First-principles data

1. oxygen vacancy near the a-La₂O₃/a-SiO₂ interface, in the amorphous La₂O₃, 0.5 Å away from interface 1: r2SCAN (remark: one site in one model; the glass itself may hold the carrier; a nearby site is lower; a lower state of another sort isn't counted; a lower structure may be missing; the same calculation in HSE06 missed its lab check) transition level above valence band of amorphous La2O3 (+2/+1) 0.39 eV